formula, symmetry, system, functional, remark, result
GaP, F-43m, "knocked-on gallium atom, bonded to 4 P, 144-atom cell at 0 K, kicked along [0.34 0.92 -1], 49° from pointing at a bonded neighbour, on a line that passes 1.0 Å from the Ga atom 3.7 Å ahead, one trajectory after a recoil of 11.9 eV", HSE06 on r2SCAN geometries, not checked against measurements, energy stored in the relaxed damage 6.54 eV
Mo(110)/w-Al0.67Sc0.33N(0001)/Mo(110) capacitor in short circuit, -, "8 cation planes thick, ordered alloy with zigzag chains of the rarer cation, bcc Mo strained to fit the film, single domain, with Mg in place of all the outermost cations at its top interface, polarized toward the top interface", PBEsol on r2SCAN+rVV10 geometries, the same calculation in HSE06 missed its lab check; an interface reacted, electron barrier (interface that the polarization points away from) 0.59 eV; electron barrier (interface that the polarization points toward) 0.78 eV; hole barrier (interface that the polarization points away from) 2.11 eV; hole barrier (interface that the polarization points toward) 1.92 eV
InP, -, "complex of substitutional Si on the In site and substitutional O on the P site, charge 0, atom: P with 1 Si at 2.28 Å and 3 In at 2.58 to 2.62 Å, 2.3 Å from the defect", DFT (r2SCAN), -, Bader charge of P (ground state) -1.06 e; change in the Bader charge of P (from the perfect crystal) -0.24 e
amorphous Ga-Zn-O with Ga:Zn = 1:2, -, "O atom (bonded to 1 Ga and 2 Zn; 2.82 Å from the defect) at an O vacancy (charge 0; the missing O was bonded to 1 Ga and 2 Zn; nearest metals Zn at 1.6 Å, Zn at 1.6 Å, Ga at 1.6 Å, Zn at 3.3 Å and Zn at 3.4 Å)", LAK on r2SCAN geometries, such values missed their lab check; a learned potential made the glass, quadrupole coupling C_Q of ¹⁷O 4.10 MHz
the reaction SiFCH3* → CH3* + SiF* on Si/Ti-terminated Ti5Si3(0001), -, -, r2SCAN+rVV10//rev-vdW-DF2, "the same calculation in rev-vdW-DF2 missed its lab check; run without spin, with rev-vdW-DF2's change with spin added; the program warned about an electronic state", activation barrier from the adsorbed reactant 1.60 eV
the reaction SiH2I2* → SiHI2* + H* on Co/Si-terminated CoSi(100) precovered with 0.6 iPr-dad per nm², -, "1.56 nm² cell, iPr-dad: 1,4-diisopropyl-1,4-diazabutadiene", optB88-vdW//rev-vdW-DF2, the same calculation in rev-vdW-DF2 missed its lab check on clean surfaces' barriers; the clean surface's value is doubtful; the clean surface's cell may differ in width, "energy of the transition state less that on the clean surface, both relative to the gas -0.45 eV"
Mg in place of one Rh atom 4.5 Å below the stepped Rh(211) surface, -, -, rev-vdW-DF2, this method missed its lab check on pure metals, "substitution energy (Mg taken from solid Mg, Rh returned to solid Rh) -0.59 eV"
a shorted capacitor of polar (Pca21) Hf0.5Zr0.5O2 (001) between Ti-ended TiN(111) electrodes, -, "8 cation planes thick, ordered alloy, rock-salt TiN strained to fit the film, abrupt single-domain model, polarization counted from cubic fluorite, with Zr in place of all the outermost cations at its top interface, at the bottom electrode", spin-polarized r2SCAN+rVV10 on geometries relaxed without spin, the same calculation in r2SCAN+rVV10 missed its lab check; electrons in the film probably pin an interface's barrier; includes any change in the interface's bonding, change in the electron barrier on polarization switching (pointing away from the electrode minus toward it) 0.40 eV